First-principles data

[GFN1-xTB (tight binding)] MoSSe (space group Imm2, No. 44) (remark: doubtful: it relaxed to a cell whose proportions differ from the given one's by over 8%): volume = 19 Å³/atom
[r2SCAN meta-GGA] CsLuS2O8 (space group C2/m), +0.5% biaxial strain in the (100) plane: effective mass of electrons = 0.56 mₑ
[rev-vdW-DF2] MoPdTe₄ (space group P2/m, No. 10): theoretical bandgap = 0.0 eV
[GW (G₀W₀@PBE)] HfSSe (space group P3m1, No. 156), at 1 GPa: theoretical direct gap Eg,dir = 2.326 eV